Computed values

Hf3In2Al in P4/mmm, #123 was studied in MACE-MPA-0 (machine-learned potential), where its energy of formation equals -0.2 eV/atom.
Within DFT (r2SCAN), V2AuCu in P4mm, #99 (remark: doubtful) is found to have a phonon-limited resistivity at 300 K of 81 μΩ cm.
Cu2HgGeSe2Te2 in Fmm2 (-0.8% biaxial strain in the (010) plane) was studied in hybrid DFT (HSE06) (remark: doubtful), where its calculated band gap equals 0.4 eV.
Within GAM, Li2MgGeSe2S2 in C2, #5 (remark: doubtful: it includes the strain energy of another functional's geometry) is found to have an energy of mixing from Li2MgGeS4 and Li2MgGeSe4 in the I-4 structure of 7.737 meV/atom.